DFT results

- AgGa (R-3m, no. 166): r2SCAN mean Bader basin volume (Ag) 17.8 Å³, mean Bader basin volume (Ga) 16.4 Å³
- TlBa5I4 (I4/m): r2SCAN+rVV10 volume 44 Å³/atom
- ordered Hf0.5Ti0.5Mn (P4/mmm, no. 123): r2SCAN unscreened plasma energy of free electrons 5.69 eV, least unscreened plasma energy over polarisations 5.52 eV, lowest plasmon 17.20 eV, sunlight absorbed by an opaque piece 43 %, daylight through a 10 nm film 38 %, width of hyperbolic range 0.00 eV
- cobalt distannide (C2/m, no. 12): r2SCAN states at the Fermi level 0.40 per eV per atom
- Cs2K3NpS6 (C2/m, no. 12): r2SCAN+rVV10 electrons per atom (filled shells, Cs 5p) 6.0, band centre from the valence band top (filled shells, Cs 5p) -7.66 eV, electrons per atom (filled shells, K 3p) 6.0, band centre from the valence band top (filled shells, K 3p) -13.27 eV, electrons per atom (filled shells, Np 6d) 3.0, electrons per atom (filled shells, Np 5f) 3.9
- Nb5Pt (Cmmm): r2SCAN states at Fermi level with spin-orbit coupling 0.76 per eV per atom, cohesive energy with spin-orbit coupling 6.40 eV/atom
- La2MgGa4Al3 (P-4m2, no. 115): r2SCAN electrons per atom (filled shells, La 5d) 2.2, band centre from the Fermi level (filled shells, La 5d) -2.63 eV, electrons per atom (filled shells, La 4f) 0.2, band centre from the Fermi level (filled shells, La 4f) -1.53 eV, electrons per atom (filled shells, Ga 4s) 1.1, band centre from the Fermi level (filled shells, Ga 4s) -6.96 eV
- NaPd3H2 (Cmmm, no. 65): r2SCAN formation energy -0.2 eV/atom